Simulation summary

| Compound | Space group | System | Method | Result |
|---|---|---|---|---|
| AlSnS2 | I4/mcm, #140 | - | LDA | density of states N(E) averaged over approximately E_F ± 0.2 eV 0.327 states/eV per atom |
| V5Ge(100) surface | Cmmm, #65 | 6.2 Å film | PBEsol | density of states N(E) averaged over approximately E_F ± 0.2 eV 1.243 states/eV per atom |
| WV3Se8 | Cm | sheet, 1 layer | rVV10 | density of states N(E) averaged over approximately E_F ± 0.2 eV 0.392 states/eV per atom; spin polarization near the Fermi level 16.50 %; maximum spin magnetic moment on a single atom 0.985 Bohr magnetons |
| Hf2TiGa2(100) surface | P4/mbm, #127 | 6.9 Å film | HSE06 | density of states N(E) averaged over approximately E_F ± 0.2 eV 0.434 states/eV per atom; spin polarization near the Fermi level -18.87 %; maximum spin magnetic moment on a single atom 1.237 Bohr magnetons |